Computed values

Compound & Case & Functional & Remark & Result \\
\hline
reaction Ni(acac)2* → Ni(CH3C(O)CC(CH3)O)(acac)* + H* on Al/Ni-terminated NiAl(110) precovered with 1.8 acac per nm² & 1.64 nm² cell, acac: acetylacetonate & RPBE//rev-vdW-DF2 & the reactant is unbound in this method, so this means little & forward barrier E_a,fwd, referenced to the adsorbed reactant 1.94 eV \\
CH₃N* → CH₃* + N* on Ni/Si-terminated NiSi(111) & - & optB88-vdW//rev-vdW-DF2 & the same calculation in rev-vdW-DF2 missed its lab check & forward barrier E_a,fwd, referenced to the adsorbed reactant 2.15 eV \\
the reaction Mo(CH3)Cl* → Mo(CH3)* + Cl* on Mo(321) & - & optB88-vdW//rev-vdW-DF2 & the same calculation in rev-vdW-DF2 missed its lab check & forward barrier E_a,fwd, referenced to the adsorbed reactant 0.05 eV \\
Cl–H bond scission of HCl* to Cl* + H* over the Al/Sc termination of Al₃Sc(111) & - & optB88-vdW//rev-vdW-DF2 & the same calculation in rev-vdW-DF2 missed its lab check; the path may rise further; probably too high; only an estimate, as no saddle converged & forward barrier E_a,fwd, referenced to the adsorbed reactant 0.00 eV; transition-state energy referenced to the vapor-phase reactant -0.38 eV \\
dissociation of adsorbed SiH₂Cl into adsorbed SiHCl and H on Ru(0001) & - & r²SCAN+rVV10//rev-vdW-DF2 & the same calculation in rev-vdW-DF2 missed its lab check & forward barrier E_a,fwd, referenced to the adsorbed reactant 0.26 eV \\
cleavage of iodine from surface-bound SiFI₃, with SiFI₂ and I both staying adsorbed, on NbSi₂(10-12) terminated by silicon & - & rev-vdW-DF2 & this method missed its lab check & forward barrier E_a,fwd, referenced to the adsorbed reactant 0.16 eV; transition-state energy referenced to the vapor-phase reactant -0.60 eV \\
SiClI₂* ⟶ SiI₂* + Cl* at the Si-terminated (011) facet of PtSi (lattice constants b < a < c) & - & r²SCAN+rVV10//rev-vdW-DF2 & the same calculation in rev-vdW-DF2 missed its lab check; a bond is so stretched that an adsorbate may be little more than its pieces; an earlier saddle may be higher; further bonds break past the saddle & forward barrier E_a,fwd, referenced to the adsorbed reactant 0.05 eV \\
the reaction Rh(Me-amd)* → Rh* + Me-amd* on Si-terminated MnP-type RhSi(011) (axes b < a < c) & Me-amd: N,N'-dimethylacetamidinate & rev-vdW-DF2 & this method missed its lab check & forward barrier E_a,fwd, referenced to the adsorbed reactant 0.69 eV \\
the reaction TaCp(CO)3* → TaCp(CO)2* + CO* on Al-terminated Al3Ta(110) & - & optB88-vdW//rev-vdW-DF2 & the same calculation in rev-vdW-DF2 missed its lab check & forward barrier E_a,fwd, referenced to the adsorbed reactant 1.18 eV \\
the reaction Ni(cyclo[C(CHCH3)CHCHCHCH])(EtCp)* → Ni(EtCp)* + cyclo[C(CHCH3)CHCHCHCH]* on Si-terminated NiSi2(111) & - & rev-vdW-DF2 & this method missed its lab check & forward barrier E_a,fwd, referenced to the adsorbed reactant 0.16 eV \\
Al(CH₃)₂Cl* → Al(CH₃)Cl* + CH₃* on Al-terminated θ-CuAl₂(001) & - & rev-vdW-DF2 & this method missed its lab check & forward barrier E_a,fwd, referenced to the adsorbed reactant 0.34 eV; transition-state energy referenced to the vapor-phase reactant -0.98 eV \\
the reaction Ta(NH)Br5* → Ta(HBr)NBr4* on N-terminated ε-TaN(10-11) & - & RPBE//rev-vdW-DF2 & only an estimate, as no saddle converged & forward barrier E_a,fwd, referenced to the adsorbed reactant 1.18 eV \\
dissociation of adsorbed CH₃O into adsorbed HCHO and H on Ir(211) & - & rev-vdW-DF2 & this method missed its lab check & forward barrier E_a,fwd, referenced to the adsorbed reactant 0.43 eV \\
elementary step CH₃O* → HCHO* + H* on β-Mo₂N(001) (Mo/N termination) & - & r²SCAN+rVV10//rev-vdW-DF2 & the same calculation in rev-vdW-DF2 missed its lab check & forward barrier E_a,fwd, referenced to the adsorbed reactant 0.79 eV \\
reaction acac* → CH3C(CH)O* + CH3CO* on Al-terminated RuAl(100) & acac: acetylacetonate & rev-vdW-DF2 & this method missed its lab check & forward barrier E_a,fwd, referenced to the adsorbed reactant 0.46 eV \\
the reaction Mo(N(CH3)2)* → Mo(CH3NCH2)* + H* on Si-terminated tetragonal MoSi2(112) & - & rev-vdW-DF2 & this method missed its lab check; the barrier may be too low, as DFT didn't follow the whole path & forward barrier E_a,fwd, referenced to the adsorbed reactant 0.53 eV \\
AlHF₂* → AlHF* + F* on Al/Rh-terminated RhAl(110) & - & optB88-vdW//rev-vdW-DF2 & the same calculation in rev-vdW-DF2 missed its lab check & forward barrier E_a,fwd, referenced to the adsorbed reactant 1.07 eV; transition-state energy referenced to the vapor-phase reactant -1.49 eV \\
H abstraction from adsorbed cyclo[C(CH₂CH₃)(SiH₃)CHCHCHCH] giving adsorbed cyclo[C(CH₂CH₃)(SiH₂)CHCHCHCH] and adsorbed H on Ru/Si-terminated CsCl-type RuSi(110) & - & optB88-vdW//rev-vdW-DF2 & the same calculation in rev-vdW-DF2 missed its lab check; it probably has a faster way to split & forward barrier E_a,fwd, referenced to the adsorbed reactant 0.28 eV; transition-state energy referenced to the vapor-phase reactant -1.89 eV \\
dissociation of adsorbed NH₂NH into adsorbed NH₂N and H on Ni(111) & - & rev-vdW-DF2 & this method missed its lab check & forward barrier E_a,fwd, referenced to the adsorbed reactant 1.15 eV \\
Al(CH₃)₂F(a) → Al(CH₃)F(a) + CH₃(a) on the rhodium (111) surface & - & optB88-vdW//rev-vdW-DF2 & the same calculation in rev-vdW-DF2 missed its lab check & forward barrier E_a,fwd, referenced to the adsorbed reactant 0.04 eV; transition-state energy referenced to the vapor-phase reactant -1.84 eV \\
the reaction Ti(HI)N* → TiN* + HI* on N/Ti-terminated TiN(100) & - & optB88-vdW//rev-vdW-DF2 & the same calculation in rev-vdW-DF2 missed its lab check; the top lies below the separated reactants or products & forward barrier E_a,fwd, referenced to the adsorbed reactant 0.33 eV \\
scission of surface-bound Al(CH₃)₂ClF into surface-bound Al(CH₃)ClF and CH₃ on the Al/Ir termination of IrAl(110) & - & RPBE//rev-vdW-DF2 & the saddle has no imaginary mode on a rigid slab; the barrier may be too low, as DFT didn't follow the whole path; the top lies below the separated reactants or products & forward barrier E_a,fwd, referenced to the adsorbed reactant -0.01 eV \\
dissociation of adsorbed CH₃C(N)CHO into adsorbed CH₃C(CH)N and O on Cu(111) & - & rev-vdW-DF2 & this method missed its lab check & forward barrier E_a,fwd, referenced to the adsorbed reactant 2.05 eV \\
reaction Hdmap* → dmap* + H* on Ni-terminated δ-Ni2Si(100) (axes b < a < c) & Hdmap: 1-dimethylamino-2-propanol, dmap: 1-dimethylamino-2-propoxide & optB88-vdW//rev-vdW-DF2 & the same calculation in rev-vdW-DF2 missed its lab check & forward barrier E_a,fwd, referenced to the adsorbed reactant 0.93 eV; transition-state energy referenced to the vapor-phase reactant -0.94 eV \\